Calculated properties

| crystal | case | functional | remark | Ir-C distance in the transition state (breaking bond) [Å] | magnitude of the transition state's imaginary frequency (rigid slab) [cm-1] | net Bader charge on the adsorbate in the transition state [e] | zero-point correction to the forward barrier [eV] |
|---|---|---|---|---|---|---|---|
| reaction Ir(C2H4)2(acac)* → Ir(C2H4)(acac)* + C2H4* on Ir(211) precovered with 7.7 NH per nm² | 1.82 nm² cell, acac: acetylacetonate | rev-vdW-DF2 | the barrier may be far too high, as the path may not begin at the reactant's lowest pose | 2.60 | 109 | 0.03 | -0.06 |